Relaxed structures from a DFT study of these cases:
- bulk wurtzite Zn0.67Mg0.33O; ordered alloy with zigzag chains of the rarer cation, stress-free
- bulk bcc Ta; stress-free
- a shorted capacitor of wurtzite Zn0.67Mg0.33O (0001) between Ta(110) electrodes; 8 cation planes thick, ordered alloy with zigzag chains of the rarer cation, bcc Ta strained to fit the film, single domain

They can include metastable forms, forms that only their symmetry keeps from distorting, and reference structures, such as a clean host or a free molecule. Many lattices were held, and may come from another functional. Learned potentials proposed many of the starting structures, and made any amorphous part.

A periodic stack of film and electrode (24 Mg, 72 O, 50 Ta and 48 Zn atoms), relaxed in r2SCAN+rVV10 with its third lattice vector free:
194
Lattice="5.6074 0 0 -2.8037 14.5735 0 1.2887 -4.1446 32.1619" pbc="T T T"
Mg 2.617 14.449 0.04
Mg 2.078 4.68 0.051
Mg 0.151 9.949 0.252
O -0.106 3.212 1.696
O 0.056 6.444 1.759
O 2.727 1.574 1.916
O 2.727 4.771 1.863
O 2.897 8.011 1.893
O 0.011 12.963 1.902
O 5.557 -0.008 1.982
O 2.807 11.369 1.955
O 0.09 9.742 2.166
Mg 4.633 4.867 2.372
Mg 1.83 -0.049 2.525
Zn 4.598 1.617 2.536
Zn 1.745 3.151 2.495
Zn 1.882 6.453 2.523
Zn -0.84 8.042 2.509
Mg 2.017 9.672 2.55
Zn -0.941 11.389 2.57
Zn 1.829 12.925 2.623
O 1.82 3.213 4.45
O 4.644 4.833 4.359
O 1.83 -0.027 4.499
O 4.641 1.607 4.497
O 1.866 6.434 4.475
O -0.92 8.036 4.488
O 1.914 9.669 4.523
O -0.943 11.324 4.549
O 1.851 12.94 4.583
Mg 0.008 9.676 5.039
Mg 5.581 -0.005 5.134
Zn 2.759 1.598 5.1
Zn -0.043 3.246 5.088
Mg 2.794 4.814 5.051
Zn -0.005 6.412 5.09
Zn 2.827 8.036 5.117
Zn 2.799 11.309 5.151
Zn -0.029 12.944 5.157
O 2.818 4.816 7.015
O 0.004 9.67 7.036
O 5.61 -0.016 7.1
O 2.785 1.598 7.076
O -0.012 3.232 7.054
O 0.002 6.415 7.062
O 2.803 8.037 7.092
O 2.795 11.295 7.13
O -0.018 12.939 7.133
Mg 1.864 -0.009 7.713
Zn 4.662 1.614 7.676
Zn 1.856 3.232 7.686
Mg 4.656 4.826 7.692
Zn 1.871 6.41 7.693
Zn -0.922 8.047 7.67
Mg 1.865 9.658 7.666
Zn -0.925 11.281 7.688
Zn 1.863 12.928 7.699
O 4.671 1.612 9.649
O 4.625 4.818 9.641
O 1.827 9.656 9.629
O 1.855 -0.016 9.676
O 1.858 3.24 9.662
O 1.849 6.398 9.677
O -0.952 8.033 9.657
O -0.94 11.281 9.689
O 1.861 12.938 9.692
Zn 2.772 8.04 10.242
Zn 2.767 11.272 10.22
Mg 5.591 0.002 10.251
Zn 2.802 1.621 10.253
Zn -0.013 3.237 10.288
Zn -0.027 6.402 10.288
Mg -0.026 9.641 10.261
Zn -0.021 12.927 10.263
Mg 2.804 4.818 10.354
O 5.618 0.004 12.214
O 2.813 1.618 12.222
O 2.754 8.057 12.222
O -0.009 9.637 12.228
O 2.746 11.253 12.218
O -0.003 3.245 12.257
O 2.856 4.809 12.325
O -0.034 6.365 12.27
O -0.03 12.948 12.282
Zn 4.709 -1.635 12.735
Zn -0.972 11.262 12.715
Mg 1.864 0.043 12.825
Zn 1.848 6.422 12.842
Zn -0.977 7.999 12.795
Zn 4.674 1.63 12.857
Zn 1.852 3.2 12.895
Mg 1.836 9.645 12.897
Mg 4.691 4.783 13.064
O 4.672 -1.629 14.744
O -0.977 11.301 14.717
O 1.86 0.004 14.821
O 4.667 1.593 14.808
O 1.799 3.172 14.848
O 1.808 6.416 14.804
O -1.012 8.022 14.756
O 1.781 9.656 14.894
Zn 2.787 -1.652 14.955
O 4.634 4.762 15.095
Mg 5.57 -0.022 15.418
Mg -0.154 9.655 15.361
Zn 2.774 11.323 15.363
Mg 2.665 4.799 15.476
Zn -0.023 6.497 15.494
Zn 2.773 7.978 15.469
Zn 2.871 1.7 15.588
Zn 0.046 3.02 15.819
O 5.83 -0.071 17.34
O -0.203 9.635 17.292
O 2.776 11.306 17.29
O 2.689 4.792 17.434
O 2.737 8.001 17.421
O -0.016 6.491 17.454
Mg 4.644 4.786 17.618
Mg 1.716 9.671 17.61
Mg 2.098 0.352 17.651
Zn 5.186 1.768 18.224
Zn 2.116 3.051 18.239
Zn 1.818 6.412 18.325
Zn -1.046 8.006 18.31
Zn 5.36 -1.622 18.411
Zn -1.222 10.886 18.394
O 2.403 -0.343 19.428
O 4.763 4.647 19.583
O 1.656 9.798 19.571
Ta 1.92 -1.974 20.597
Ta 4.259 -0.246 20.567
Ta 1.386 1.114 20.59
Ta 3.848 2.609 20.625
Ta 2.673 8.317 20.615
Ta -0.188 9.666 20.636
Ta 2.206 11.453 20.639
Ta 0.778 3.985 20.695
Ta 3.192 5.426 20.704
Ta 0.143 6.782 20.671
Ta 3.427 -2.577 22.83
Ta 5.927 -1.113 22.765
Ta 2.864 0.377 22.843
Ta 5.373 1.813 22.837
Ta 3.74 10.521 22.798
Ta 2.3 3.272 22.914
Ta 1.712 6.153 22.915
Ta 4.25 7.599 22.866
Ta 1.189 9.037 22.901
Ta 4.816 4.708 22.986
Ta 1.894 -1.833 25.046
Ta 2.2 11.275 25.044
Ta 4.411 -0.402 25.054
Ta 1.287 1.077 25.076
Ta 2.723 8.337 25.127
Ta -0.33 9.82 25.096
Ta 3.812 2.516 25.156
Ta 0.761 3.987 25.183
Ta 3.26 5.438 25.175
Ta 0.187 6.884 25.152
Ta 3.484 -2.596 27.332
Ta 5.942 -1.114 27.262
Ta 4.271 7.619 27.331
Ta 3.743 10.556 27.276
Ta 2.808 0.335 27.366
Ta 5.347 1.793 27.36
Ta 2.246 3.28 27.426
Ta 4.789 4.698 27.388
Ta 1.201 9.063 27.361
Ta 1.721 6.157 27.483
O 3.527 -2.718 29.445
O 2.744 0.438 29.473
Ta 1.78 -1.622 29.597
Ta 2.853 8.321 29.575
Ta 5.422 -3.512 29.705
Ta 4.474 -0.78 29.73
Ta 3.732 2.4 29.688
Ta 0.651 3.984 29.711
O 1.764 6.268 29.679
Ta -0.351 9.964 29.668
Ta 0.874 1.184 29.758
Ta -0.089 7.139 29.813
Ta 3.514 5.286 29.885
O 4.765 0.938 30.88
O 3.068 -1.232 31.406
O 0.174 10.23 31.641
O 0.67 4.212 31.742
O 0.27 7.192 31.776
O 3.299 5.53 31.87
Zn 0.768 -1.241 31.96
Zn 1.803 2.621 31.96
Zn 1.552 8.789 32.037
Zn 4.209 -2.779 32.124
Zn 4.301 3.753 32.084
Zn 3.877 7.468 32.122
